First-principles data

Q: What does r²SCAN give for MgHf2Mo (space group P4/mmm, no. 123)?
A: The optical reflectivity R at 450 nm is 47 %, the optical reflectivity R at 550 nm is 48 %, the optical reflectivity R at 633 nm is 53 % and the optical reflectivity R at 650 nm is 54 %.

Q: What does r²SCAN give for Y6RhGa2 (space group P-62m)?
A: The optical reflectivity R at 450 nm is 42 %, the optical reflectivity R at 550 nm is 43 %, the optical reflectivity R at 633 nm is 48 % and the optical reflectivity R at 650 nm is 48 %.

Task: estimate the r²SCAN result for SrCa6Ag2 (space group C2/m, no. 12).
Answer: optical reflectivity R at 450 nm 65 %, optical reflectivity R at 550 nm 73 %, optical reflectivity R at 633 nm 77 % and optical reflectivity R at 650 nm 77 %

Task: estimate the r²SCAN result for Ru2ZrGa (space group P4/mmm, no. 123).
Answer: optical reflectivity R at 450 nm 53 %, optical reflectivity R at 550 nm 50 %, optical reflectivity R at 633 nm 49 % and optical reflectivity R at 650 nm 49 %

Task: estimate the r²SCAN result for VWRhPt (space group Pmmm).
Answer: optical reflectivity R at 450 nm 59 %, optical reflectivity R at 550 nm 65 %, optical reflectivity R at 633 nm 63 % and optical reflectivity R at 650 nm 63 %

Q: What does r²SCAN give for Ba2CaIn3Sn4 (space group P-4m2)?
A: The optical reflectivity R at 450 nm is 53 %, the optical reflectivity R at 550 nm is 54 %, the optical reflectivity R at 633 nm is 56 % and the optical reflectivity R at 650 nm is 56 %.

Task: estimate the r²SCAN result for La3Ga3Ge2 (space group Cmcm, no. 63).
Answer: optical reflectivity R at 450 nm 49 %, optical reflectivity R at 550 nm 45 %, optical reflectivity R at 633 nm 47 % and optical reflectivity R at 650 nm 47 %

Q: What does r²SCAN give for NiZnGa (space group Amm2, no. 38)?
A: The optical reflectivity R at 450 nm is 40 %, the optical reflectivity R at 550 nm is 40 %, the optical reflectivity R at 633 nm is 53 % and the optical reflectivity R at 650 nm is 54 %.

Task: estimate the r2SCAN+rVV10 result for cubic CsHgCl3 (space group Pm-3m).
Answer: optical reflectivity R at 450 nm 15 %, optical reflectivity R at 550 nm 14 %, optical reflectivity R at 633 nm 14 % and optical reflectivity R at 650 nm 14 %

Task: estimate the r²SCAN result for LaYPtCu (space group Amm2, no. 38).
Answer: optical reflectivity R at 450 nm 42 %, optical reflectivity R at 550 nm 44 %, optical reflectivity R at 633 nm 50 % and optical reflectivity R at 650 nm 52 %

Q: What does r²SCAN give for Ta4Nb3Pd (space group P4/mmm, no. 123)?
A: The optical reflectivity R at 450 nm is 50 %, the optical reflectivity R at 550 nm is 58 %, the optical reflectivity R at 633 nm is 63 % and the optical reflectivity R at 650 nm is 64 %.

Task: estimate the r²SCAN result for Ba2Au4ZnGa3 (space group P-4m2).
Answer: optical reflectivity R at 450 nm 65 %, optical reflectivity R at 550 nm 65 %, optical reflectivity R at 633 nm 66 % and optical reflectivity R at 650 nm 65 %